Relaxed structures from a DFT study of the N vacancy at the perfect basal screw dislocation in GaN (P63mc)

They can include metastable forms and reference structures, such as a clean host or a free molecule. Learned potentials proposed many of the starting structures, and made any amorphous part.

The defect in the perfect supercell (Ga288N287, charge +1), relaxed in r2SCAN:
575
Lattice="16.5425 -15.5511 0 16.5425 15.5511 0 0 0 12.7345" pbc="T T T"
N 18.374 -13.617 0.01
N 14.708 -11.016 0.003
N 20.214 -11.016 0.001
Ga 12.867 -10.371 0
N 12.869 -8.42 0
N 18.38 -8.418 0
N 23.892 -8.419 0
Ga 9.193 -7.781 0
Ga 14.705 -7.777 0
Ga 20.218 -7.777 0
N 9.192 -5.827 0
N 14.706 -5.826 0
N 20.218 -5.826 0
N 25.731 -5.827 0
Ga 7.356 -5.191 0
Ga 12.868 -5.187 0
Ga 18.381 -5.185 0
Ga 23.892 -5.188 0
N 7.353 -3.236 0
N 12.867 -3.234 0
N 18.381 -3.233 0
N 23.895 -3.235 0
N 29.412 -3.234 0.001
Ga 3.687 -2.603 0.001
Ga 9.194 -2.598 0
Ga 14.705 -2.594 0
Ga 20.218 -2.594 0
Ga 25.731 -2.597 0
N 3.659 -0.647 0.013
N 9.188 -0.644 0
N 14.704 -0.641 0
N 20.22 -0.641 0
N 25.736 -0.644 0
N 31.269 -0.647 0.007
Ga 7.354 -0.005 0
Ga 12.866 -0.003 0
Ga 18.381 -0.002 0
Ga 23.895 -0.004 0
Ga 29.406 -0.003 0.003
N 7.35 1.947 0
N 23.897 1.949 0
N 29.415 1.945 0.002
N 12.865 1.95 0
N 18.381 1.952 0
Ga 3.682 2.588 0.002
Ga 9.191 2.587 0
Ga 14.704 2.588 0
Ga 20.22 2.589 0
Ga 25.734 2.587 0
N 9.187 4.54 0
N 14.704 4.544 0
N 20.22 4.544 0
N 25.736 4.54 0
Ga 7.351 5.18 0
Ga 12.865 5.179 0
Ga 18.381 5.179 0
Ga 23.897 5.178 0
N 12.865 7.134 0
N 18.381 7.137 0
N 23.897 7.133 0
Ga 9.188 7.77 0
Ga 14.702 7.769 0
Ga 20.221 7.769 0
N 14.704 9.73 0.001
N 20.218 9.73 0
Ga 12.861 10.359 0
Ga 18.382 10.352 -0.001
N 18.378 12.334 0.004
N 15.637 -13.617 1.592
Ga 17.462 -12.947 1.592
N 11.951 -11.012 1.592
N 17.462 -11.009 1.592
Ga 15.623 -10.365 1.592
Ga 21.137 -10.371 1.592
N 10.112 -8.419 1.592
N 15.624 -8.418 1.592
N 21.135 -8.421 1.592
Ga 11.95 -7.78 1.592
Ga 17.462 -7.775 1.592
Ga 22.974 -7.78 1.592
N 6.435 -5.827 1.592
N 11.95 -5.827 1.592
N 17.462 -5.825 1.592
N 22.974 -5.827 1.592
Ga 10.112 -5.189 1.592
Ga 15.624 -5.185 1.592
Ga 21.137 -5.186 1.592
Ga 26.648 -5.19 1.592
N 4.596 -3.236 1.592
N 10.11 -3.235 1.592
N 15.624 -3.233 1.592
N 21.137 -3.234 1.592
N 26.653 -3.236 1.592
Ga 6.44 -2.6 1.592
Ga 11.949 -2.596 1.592
Ga 17.462 -2.593 1.592
Ga 22.975 -2.596 1.592
Ga 28.487 -2.599 1.592
N 6.429 -0.646 1.592
N 11.946 -0.642 1.592
N 17.462 -0.64 1.592
N 22.978 -0.642 1.592
N 28.496 -0.645 1.592
Ga 4.603 -0.001 1.592
Ga 10.11 -0.004 1.592
Ga 15.624 -0.002 1.592
Ga 21.138 -0.003 1.592
Ga 26.651 -0.005 1.592
Ga 32.159 -0.002 1.592
N 4.594 1.946 1.592
N 10.107 1.949 1.592
N 26.656 1.947 1.592
N 15.623 1.952 1.592
N 21.139 1.951 1.592
Ga 6.438 2.589 1.592
Ga 11.947 2.588 1.592
Ga 17.462 2.589 1.592
Ga 22.977 2.588 1.592
Ga 28.49 2.589 1.592
N 6.43 4.539 1.592
N 11.945 4.542 1.592
N 17.462 4.545 1.592
N 22.977 4.542 1.592
Ga 10.107 5.179 1.592
Ga 15.623 5.179 1.592
Ga 21.139 5.179 1.592
Ga 26.653 5.179 1.592
N 10.107 7.132 1.592
N 15.623 7.137 1.592
N 21.139 7.136 1.592
Ga 11.944 7.769 1.592
Ga 17.462 7.767 1.592
Ga 22.98 7.769 1.592
N 11.946 9.725 1.592
N 17.461 9.732 1.592
Ga 15.621 10.352 1.592
Ga 21.143 10.358 1.592
N 15.629 12.333 1.592
Ga 17.461 12.911 1.592
N 18.373 -13.618 3.173
Ga 14.704 -12.963 3.19
N 14.708 -11.016 3.181
N 20.214 -11.016 3.183
Ga 12.867 -10.371 3.184
Ga 18.381 -10.365 3.185
N 12.869 -8.42 3.184
N 18.38 -8.418 3.184
N 23.892 -8.419 3.184
Ga 9.193 -7.781 3.184
Ga 14.705 -7.777 3.184
Ga 20.218 -7.777 3.184
N 9.192 -5.827 3.184
N 14.706 -5.826 3.184
N 20.218 -5.826 3.184
N 25.731 -5.827 3.184
Ga 7.356 -5.191 3.184
Ga 12.868 -5.187 3.184
Ga 18.381 -5.185 3.184
Ga 23.892 -5.188 3.184
N 7.353 -3.236 3.184
N 12.867 -3.234 3.184
N 18.381 -3.233 3.184
N 23.895 -3.235 3.184
N 29.412 -3.235 3.183
Ga 3.687 -2.603 3.183
Ga 9.194 -2.598 3.184
Ga 14.705 -2.594 3.184
Ga 20.218 -2.594 3.184
Ga 25.731 -2.597 3.184
N 3.659 -0.647 3.17
N 9.188 -0.644 3.184
N 14.704 -0.641 3.184
N 20.22 -0.641 3.184
N 25.736 -0.644 3.183
N 31.268 -0.647 3.177
Ga 1.842 -0.001 3.193
Ga 7.354 -0.005 3.184
Ga 12.866 -0.003 3.184
Ga 18.381 -0.002 3.184
Ga 23.895 -0.004 3.184
Ga 29.406 -0.003 3.18
N 7.35 1.947 3.184
N 23.897 1.949 3.184
N 29.415 1.945 3.182
N 12.865 1.95 3.184
N 18.381 1.952 3.184
Ga 3.682 2.588 3.181
Ga 9.191 2.587 3.184
Ga 14.704 2.588 3.184
Ga 20.22 2.589 3.184
Ga 25.734 2.587 3.184
N 9.187 4.54 3.184
N 14.704 4.544 3.184
N 20.22 4.544 3.184
N 25.736 4.54 3.184
Ga 7.351 5.18 3.184
Ga 12.865 5.179 3.184
Ga 18.381 5.179 3.184
Ga 23.897 5.178 3.184
N 12.865 7.134 3.184
N 18.381 7.137 3.184
N 23.897 7.133 3.184
Ga 9.188 7.77 3.184
Ga 14.702 7.769 3.184
Ga 20.221 7.769 3.184
N 14.704 9.73 3.183
N 20.218 9.73 3.184
Ga 12.861 10.359 3.184
Ga 18.382 10.352 3.185
N 18.378 12.334 3.18
Ga 14.699 12.948 3.193
N 15.624 -13.606 4.777
Ga 17.456 -12.963 4.78
N 11.951 -11.012 4.775
N 17.463 -11.016 4.773
Ga 15.624 -10.37 4.776
Ga 21.137 -10.371 4.776
N 10.112 -8.42 4.776
N 15.625 -8.421 4.775
N 21.135 -8.421 4.775
Ga 11.949 -7.779 4.776
Ga 17.461 -7.776 4.776
Ga 22.974 -7.78 4.776
N 6.434 -5.827 4.775
N 11.949 -5.827 4.775
N 17.462 -5.826 4.776
N 22.974 -5.827 4.776
Ga 10.112 -5.189 4.776
Ga 15.624 -5.185 4.776
Ga 21.137 -5.186 4.776
Ga 26.648 -5.19 4.776
N 4.593 -3.234 4.774
N 10.11 -3.235 4.776
N 15.624 -3.233 4.776
N 21.137 -3.234 4.775
N 26.653 -3.236 4.775
Ga 6.436 -2.6 4.775
Ga 11.949 -2.596 4.776
Ga 17.462 -2.594 4.776
Ga 22.975 -2.596 4.776
Ga 28.487 -2.6 4.777
N 0.915 -0.648 4.758
N 6.424 -0.645 4.771
N 11.946 -0.643 4.776
N 17.462 -0.64 4.776
N 22.978 -0.643 4.775
N 28.5 -0.645 4.772
Ga 4.593 -0.003 4.78
Ga 10.109 -0.005 4.776
Ga 15.624 -0.002 4.776
Ga 21.138 -0.003 4.776
Ga 26.653 -0.005 4.774
Ga 32.161 -0.001 4.782
N 4.589 1.945 4.773
N 10.107 1.948 4.776
N 26.656 1.947 4.775
N 15.623 1.951 4.775
N 21.139 1.951 4.775
Ga 6.434 2.588 4.775
Ga 11.947 2.587 4.776
Ga 17.462 2.589 4.776
Ga 22.977 2.587 4.775
Ga 28.49 2.588 4.776
N 6.43 4.538 4.775
N 11.945 4.541 4.775
N 17.462 4.544 4.775
N 22.978 4.541 4.776
Ga 10.107 5.178 4.776
Ga 15.623 5.179 4.776
Ga 21.139 5.179 4.776
Ga 26.654 5.179 4.775
N 10.107 7.132 4.775
N 15.623 7.136 4.775
N 21.139 7.135 4.775
Ga 11.944 7.769 4.776
Ga 17.462 7.769 4.776
Ga 22.979 7.769 4.776
N 11.946 9.724 4.775
N 17.462 9.73 4.774
Ga 15.62 10.358 4.779
Ga 21.142 10.359 4.778
N 15.623 12.315 4.777
Ga 17.455 12.947 4.784
N 18.379 -13.607 6.365
Ga 14.702 -12.961 6.37
N 14.707 -11.012 6.367
N 20.217 -11.013 6.367
Ga 12.867 -10.37 6.367
Ga 18.381 -10.37 6.368
N 12.868 -8.419 6.367
N 18.38 -8.42 6.367
N 23.892 -8.42 6.367
Ga 9.193 -7.781 6.367
Ga 14.705 -7.778 6.367
Ga 20.218 -7.778 6.367
N 9.192 -5.827 6.367
N 14.706 -5.827 6.367
N 20.218 -5.827 6.367
N 25.731 -5.828 6.367
Ga 7.356 -5.191 6.368
Ga 12.868 -5.187 6.367
Ga 18.381 -5.185 6.367
Ga 23.893 -5.188 6.367
N 7.351 -3.236 6.367
N 12.867 -3.234 6.367
N 18.381 -3.233 6.367
N 23.895 -3.235 6.367
N 29.408 -3.237 6.367
Ga 3.678 -2.6 6.369
Ga 9.192 -2.598 6.367
Ga 14.705 -2.594 6.367
Ga 20.219 -2.594 6.367
Ga 25.731 -2.598 6.367
N 3.672 -0.646 6.365
N 9.186 -0.644 6.366
N 14.704 -0.641 6.367
N 20.22 -0.641 6.367
N 25.737 -0.644 6.366
N 31.249 -0.647 6.366
Ga 1.842 -0.003 6.37
Ga 7.35 -0.006 6.367
Ga 12.866 -0.004 6.367
Ga 18.381 -0.002 6.367
Ga 23.896 -0.005 6.367
Ga 29.408 -0.005 6.369
N 7.348 1.946 6.367
N 12.865 1.95 6.367
N 23.898 1.949 6.367
N 29.411 1.947 6.367
N 18.381 1.952 6.367
Ga 3.676 2.59 6.368
Ga 9.189 2.587 6.367
Ga 14.704 2.588 6.367
Ga 20.22 2.588 6.367
Ga 25.734 2.587 6.367
N 9.187 4.539 6.367
N 14.703 4.543 6.367
N 20.22 4.543 6.367
N 25.736 4.54 6.367
Ga 7.351 5.179 6.367
Ga 12.864 5.178 6.367
Ga 18.381 5.179 6.367
Ga 23.897 5.178 6.367
N 12.865 7.133 6.367
N 18.381 7.135 6.367
N 23.897 7.132 6.367
Ga 9.188 7.77 6.367
Ga 14.702 7.768 6.368
Ga 20.221 7.769 6.368
N 14.703 9.724 6.367
N 20.219 9.726 6.367
Ga 12.863 10.359 6.368
Ga 18.383 10.358 6.369
N 18.38 12.317 6.366
Ga 14.7 12.95 6.371
N 15.624 -13.605 7.959
Ga 17.459 -12.962 7.959
N 11.95 -11.012 7.959
N 17.462 -11.013 7.959
Ga 15.624 -10.369 7.959
Ga 21.137 -10.37 7.959
N 10.112 -8.419 7.959
N 15.624 -8.419 7.959
N 21.135 -8.42 7.959
Ga 11.949 -7.779 7.959
Ga 17.462 -7.778 7.959
Ga 22.974 -7.78 7.959
N 6.435 -5.827 7.959
N 11.949 -5.827 7.959
N 17.462 -5.827 7.959
N 22.975 -5.827 7.959
Ga 10.112 -5.189 7.959
Ga 15.624 -5.186 7.959
Ga 21.137 -5.187 7.959
Ga 26.649 -5.19 7.959
N 4.594 -3.236 7.959
N 10.109 -3.235 7.959
N 15.624 -3.234 7.959
N 21.138 -3.234 7.959
N 26.651 -3.236 7.959
Ga 6.435 -2.599 7.959
Ga 11.948 -2.596 7.959
Ga 17.462 -2.594 7.959
Ga 22.975 -2.596 7.959
Ga 28.486 -2.599 7.959
N 0.918 -0.646 7.959
N 6.429 -0.645 7.959
N 11.944 -0.643 7.959
N 17.462 -0.641 7.959
N 22.979 -0.643 7.959
N 28.493 -0.645 7.959
Ga 4.596 -0.005 7.959
Ga 10.107 -0.005 7.959
Ga 15.624 -0.003 7.959
Ga 21.139 -0.003 7.959
Ga 26.652 -0.005 7.959
Ga 32.163 -0.004 7.959
N 4.591 1.946 7.959
N 10.106 1.948 7.959
N 26.654 1.947 7.959
N 15.623 1.951 7.959
N 21.14 1.95 7.959
Ga 6.432 2.587 7.959
Ga 11.946 2.587 7.959
Ga 17.462 2.588 7.959
Ga 22.977 2.587 7.959
Ga 28.489 2.588 7.959
N 6.43 4.539 7.959
N 11.945 4.541 7.959
N 17.462 4.543 7.959
N 22.978 4.541 7.959
Ga 10.107 5.178 7.959
Ga 15.623 5.178 7.959
Ga 21.14 5.178 7.959
Ga 26.653 5.179 7.959
N 10.107 7.131 7.959
N 15.623 7.134 7.959
N 21.139 7.133 7.959
Ga 11.944 7.768 7.959
Ga 17.461 7.768 7.959
Ga 22.979 7.769 7.959
N 11.945 9.723 7.959
N 17.461 9.725 7.959
Ga 15.622 10.358 7.959
Ga 21.141 10.359 7.959
N 15.624 12.314 7.959
Ga 17.459 12.949 7.959
Ga 14.702 -12.961 9.548
Ga 3.678 -2.6 9.55
Ga 1.842 -0.003 9.548
Ga 29.408 -0.005 9.55
Ga 18.383 10.359 9.549
Ga 14.7 12.95 9.547
N 18.379 -13.607 9.553
N 14.707 -11.012 9.552
N 20.217 -11.013 9.551
Ga 12.867 -10.37 9.551
Ga 18.381 -10.37 9.55
N 12.868 -8.419 9.551
N 18.38 -8.42 9.552
N 23.892 -8.42 9.551
Ga 9.193 -7.781 9.551
Ga 14.705 -7.778 9.551
Ga 20.218 -7.778 9.551
N 9.192 -5.827 9.551
N 14.706 -5.827 9.551
N 20.218 -5.827 9.551
N 25.731 -5.828 9.551
Ga 7.356 -5.191 9.551
Ga 12.868 -5.187 9.551
Ga 18.381 -5.185 9.551
Ga 23.893 -5.188 9.551
N 7.351 -3.236 9.551
N 12.867 -3.234 9.551
N 18.381 -3.233 9.551
N 23.895 -3.235 9.551
N 29.409 -3.237 9.551
Ga 9.192 -2.598 9.551
Ga 14.705 -2.594 9.551
Ga 20.219 -2.594 9.551
Ga 25.731 -2.598 9.551
N 3.672 -0.646 9.553
N 9.186 -0.644 9.552
N 14.704 -0.641 9.551
N 20.22 -0.641 9.551
N 25.737 -0.644 9.552
N 31.249 -0.647 9.552
Ga 7.35 -0.006 9.551
Ga 12.866 -0.004 9.551
Ga 18.381 -0.002 9.551
Ga 23.896 -0.005 9.552
N 7.348 1.946 9.552
N 12.865 1.95 9.551
N 23.898 1.949 9.551
N 29.411 1.947 9.551
N 18.381 1.952 9.551
Ga 3.676 2.59 9.55
Ga 9.189 2.587 9.551
Ga 14.704 2.588 9.551
Ga 20.22 2.588 9.551
Ga 25.734 2.587 9.551
N 9.187 4.539 9.551
N 14.703 4.543 9.551
N 20.22 4.543 9.551
N 25.736 4.54 9.551
Ga 7.351 5.179 9.551
Ga 12.864 5.178 9.551
Ga 18.381 5.179 9.551
Ga 23.897 5.178 9.551
N 12.865 7.133 9.551
N 18.381 7.136 9.551
N 23.897 7.132 9.551
Ga 9.188 7.77 9.551
Ga 14.702 7.768 9.55
Ga 20.221 7.769 9.55
N 14.703 9.724 9.551
N 20.219 9.726 9.551
Ga 12.863 10.359 9.55
N 18.38 12.317 9.553
N 15.624 -13.606 11.142
Ga 17.456 -12.962 11.138
N 11.951 -11.012 11.143
N 17.463 -11.016 11.145
Ga 15.624 -10.37 11.143
Ga 21.137 -10.371 11.142
N 10.112 -8.42 11.143
N 15.625 -8.421 11.143
N 21.135 -8.42 11.143
Ga 11.949 -7.779 11.143
Ga 17.461 -7.776 11.142
Ga 22.974 -7.779 11.143
N 6.434 -5.827 11.143
N 11.949 -5.827 11.143
N 17.462 -5.826 11.143
N 22.974 -5.827 11.143
Ga 10.112 -5.189 11.143
Ga 15.624 -5.185 11.143
Ga 21.137 -5.186 11.143
Ga 26.649 -5.19 11.143
N 4.593 -3.234 11.144
N 10.11 -3.235 11.143
N 15.624 -3.233 11.143
N 21.137 -3.234 11.143
N 26.653 -3.236 11.143
Ga 6.436 -2.6 11.143
Ga 11.949 -2.596 11.143
Ga 17.462 -2.594 11.143
Ga 22.975 -2.596 11.143
Ga 28.487 -2.6 11.142
N 6.424 -0.645 11.147
N 11.946 -0.643 11.143
N 17.462 -0.64 11.143
N 22.978 -0.643 11.143
N 28.5 -0.645 11.147
Ga 4.594 -0.003 11.138
Ga 10.109 -0.005 11.143
Ga 15.623 -0.002 11.143
Ga 21.138 -0.003 11.143
Ga 26.653 -0.005 11.144
Ga 32.161 -0.001 11.136
N 4.589 1.945 11.145
N 10.107 1.948 11.143
N 26.656 1.947 11.144
N 15.623 1.951 11.143
N 21.139 1.951 11.143
Ga 6.434 2.588 11.143
Ga 11.947 2.587 11.143
Ga 17.462 2.589 11.143
Ga 22.977 2.587 11.143
Ga 28.49 2.588 11.142
N 6.43 4.538 11.143
N 11.945 4.541 11.143
N 17.462 4.544 11.143
N 22.978 4.541 11.143
Ga 10.107 5.178 11.143
Ga 15.623 5.179 11.143
Ga 21.139 5.179 11.143
Ga 26.654 5.179 11.143
N 10.107 7.132 11.143
N 15.623 7.136 11.143
N 21.139 7.135 11.143
Ga 11.944 7.769 11.142
Ga 17.462 7.769 11.142
Ga 22.979 7.769 11.143
N 11.946 9.724 11.143
N 17.462 9.73 11.144
Ga 15.62 10.358 11.14
Ga 21.142 10.359 11.141
N 15.623 12.315 11.142
Ga 17.455 12.947 11.135
N 0.915 -0.648 11.16
Ga 14.704 -12.963 12.728
Ga 18.381 -10.365 12.733
Ga 1.843 -0.001 12.724
Ga 14.699 12.948 12.726
